{"compound": "gaseous SiI(OMe)⁻", "system": "doublet, anion of: iodo(methoxo)silicon", "method": "ωB97X-D3(BJ)", "zero-point energy correction [eV]": 1.160, "min. harmonic vib. freq. [cm-1]": 93, "maximum harmonic wavenumber ν̃_max [cm-1]": 3073}